Calculated properties

crystal & functional & remark & result \\
\hline
F-43m InSb(110) on Pnma LaInO3(100) & r2SCAN+rVV10 & - & work of separation 0.64 J/m²; shortest distance across 2.13 Å; interface dipole 0.58 eV \\
BaAg5(11-21)/PrMg2(111) stack & r2SCAN+rVV10 & - & work of separation 1.63 J/m²; shortest distance across 2.73 Å; contact potential 0.10 eV \\
cubic zinc sulfide (110)/Bi2Te2Se(0001) stack & r2SCAN+rVV10 & - & work of separation 0.25 J/m²; shortest distance across 3.30 Å; interface dipole 0.30 eV \\
tantalum disulfide (0001)/YAG(100) stack & r2SCAN+rVV10 & this method failed a lab check: work of separation & work of separation 0.67 J/m² \\